Crystal & Method & Result \\
\hline
In0.25Al0.75P/GaAs0.5625P0.3125Sb0.125 on GaAs(001) & HSE06 + SOC & CBO (GaAs$_{0.5625}$P$_{0.3125}$Sb$_{0.125}$ − In$_{0.25}$Al$_{0.75}$P) 0.223 eV; VBO (In$_{0.25}$Al$_{0.75}$P − GaAs$_{0.5625}$P$_{0.3125}$Sb$_{0.125}$) -0.918 eV; calculated band gap of In$_{0.25}$Al$_{0.75}$P 2.049 eV; calculated band gap of GaAs$_{0.5625}$P$_{0.3125}$Sb$_{0.125}$ 1.354 eV \\
Ir$_2$P(111) [Fm$\bar{3}$m] on an InN(10$\bar{1}$0) [P6$_3$mc] substrate & r²SCAN+rVV10 & shortest nearest-neighbour distance across the interface 2.04 Å; potential step due to the interface dipole 0.40 eV \\
P63/mmc Co(10-10) on Pm-3m NiAl(110) & r²SCAN+rVV10 & interface separation energy 3.69 J/m^2; shortest nearest-neighbour distance across the interface 2.26 Å; Φ(Co) − Φ(NiAl) -0.06 eV \\
CuAlS$_2$(110) [I$\bar{4}$2d] on a Sb$_2$S$_3$(101) [Pnma] substrate & r²SCAN+rVV10 & interface separation energy 0.66 J/m^2; shortest nearest-neighbour distance across the interface 2.24 Å; potential step due to the interface dipole 0.49 eV \\